Computed values

With r²SCAN, we obtain for TiSi₃C₄ in Amm2 (-2% biaxial strain in the (001) plane) a longest distance from C to its first shell of neighbours of 2.001 Å and a strain normal to the (001) plane of 1.662 %.
Calculations on Pt₃Cu₂ in R3̄m with r²SCAN yield a lattice constant a of 2.716 Å, a lattice constant c of 32.78 Å, a density of 16.94 g/cm³, a mean distance to the nearest neighbour of 2.633 Å, a shortest distance from Cu to its first shell of neighbours of 2.630 Å and a longest distance from Cu to its first shell of neighbours of 2.716 Å.